Simulation summary

Cl-covered Si(001)-2×1, band of the Ge-Si stretch of Si bonded to three Cl and Ge (mixed with the skeletal bend at Si bonded to three Cl and Ge; symmetric Si-Cl stretch of Cl bonded to Si; one mode per cell) at the reacting site after the step SiCl2(g) + Cl* → SiCl3* (at a surface Ge atom next to Si), 2.4 nm² cell / PBEsol (remark: not checked against measurements; the product may have lower forms) / out-of-plane IR intensity per cell: 0.4 km/mol